DFT results

clean β-Ga2O3(010) slab, surface Ga atom (bonded to 3 O, and to O of the adsorbate; 0.1 Å below the adsorbate-free surface's top heavy atom) beside intact adsorbed iPrOH, coverage 0.73 per nm² by HSE06 ΔSCF on r2SCAN+rVV10 geometries (remark: its lab check passed, but had no case like this; the surface is metastable, as it has a lower form) → E_B(Ga 2p3/2) − E_B(substrate Ga 2p3/2) -0.19 eV